Within HSE, a Si dangling bond (backed by two Si and one Ge, a centre of the Pb family) with added S near the interface of SiO2 on Si0.75Ge0.25(001) strained to Si (0.9 Å into the Si0.75Ge0.25 from interface 1) (remark: one site in one model; a lower structure may be missing; the passivant also bonds to other atoms; the defect moves or rebonds away from this site; this method missed its lab check) is found to have a thermodynamic charge transition level ε(+1/0) referenced to the Si0.75Ge0.25 valence band maximum of 0.15 eV.
Within HSE, B on Si's site with added H near the interface of pseudomorphic Si0.75Ge0.25 on Si(001) (at a depth of 3.4 Å in the Si from interface 1) (remark: one site in one model; one charge is only metastable; the passivant doesn't stay bonded at the defect; this method missed its lab check) is found to have a thermodynamic charge transition level ε(0/-1) referenced to the Si0.75Ge0.25 valence band maximum of 1.68 eV and a thermodynamic charge transition level ε(0/-2) referenced to the Si0.75Ge0.25 valence band maximum of 1.07 eV.